Calculated properties

At the HSE06 (partly with r2SCAN force constants) + T-matrix and Boltzmann transport level, the point defect Sc_{Si} in 4H-SiC (polytype 4H, cubic (k) Si site, charge state -1, N_def = 1E20 cm^-3, temperature 300 K, RTA solution, carrier scattering of phonons omitted) (remark: the same calculation in r2SCAN missed its lab check on dopants that give free carriers; the defect's scattering is probably a little low; from a small supercell, whose images affect the defect strongly) shows a phonon frequency at 50% cumulative lattice thermal conductivity of 2.7 THz and a phonon mean free path Λ corresponding to a normalized cumulative thermal conductivity of 50% of 1500 nm.